First-principles data

amorphous Si3N4 surface carrying 4.3 × 10¹⁴ NH2/cm² and 4.3 × 10¹⁴ NH/cm², band of the antisymmetric C-H stretch of CH3 bonded to N (the highest in wavenumber of 3 such; 2 modes per cell) at the reacting site after the step N-H* + Hf(NMe2)4 → N-Hf(NMe2)3* + HNMe2, slab model with a cell area of 1.2 nm² by r2SCAN+rVV10 (remark: one small patch, and a learned potential made the glass; the product may have lower forms) -> mean length of the stretching bonds 1.090 Å, Cartesian force constant between the bond's two atoms (along the bond) 30.3 eV/Å²
bare, unpassivated (-111) surface of the monoclinic polymorph of HfO2, C atom (in CH3Cl2Si; bonded to 3 H and Si) of reacted SiMeCl3 (split into CH3Cl2Si (on Hf and O) and Cl (on Hf)), 0.76 nm⁻² coverage by r2SCAN ΔSCF on r2SCAN+rVV10 geometries (remark: not checked against measurements; other products may be lower) -> core-level C 1s binding-energy shift (relative to C bonded to 3 H and Si in gaseous SiMeCl3) -0.75 eV, initial-state part of the C 1s shift (relative to C bonded to 3 H and Si in gaseous SiMeCl3) 0.25 eV, final-state (screening) part of the C 1s shift (relative to C bonded to 3 H and Si in gaseous SiMeCl3) -1.00 eV
Si on Ti's site in a stack of amorphous Al2O3 between TiN(001) electrodes with 5.2 more O per nm², 1.0 Å from the electrode's outer plane at interface 1, at a site bonded to 5 N + 1 O, 8.6×10¹³ per cm² by DFT (r2SCAN) (remark: one site in one model; the defect moves or rebonds away from this site) -> length of the Si atom's shortest bond, to O 1.550 Å, Bader charge of the Si atom 3.21 e
amorphous In-Ga-Zn-O (In:Ga:Zn = 1:3:6), O atom (neighbours Ga at 1.83 Å (which has 4 O), Ga at 2.00 Å (4 O), In at 2.22 Å (6 O); 5.35 Å from the defect) at an O vacancy holding one H (charge 0; as H on metal; the missing O was bonded to 1 Ga and 3 Zn; nearest metals Zn at 1.5 Å, Ga at 2.0 Å, Zn at 2.5 Å, Ga at 3.1 Å and Zn at 3.1 Å) by DFT (r2SCAN) (remark: a learned potential made the glass; this form is never the stable one in HSE06) -> net s spin on the atom (in its PAW sphere) 0.004 electrons, net p spin on the atom (in its PAW sphere) 0.052 electrons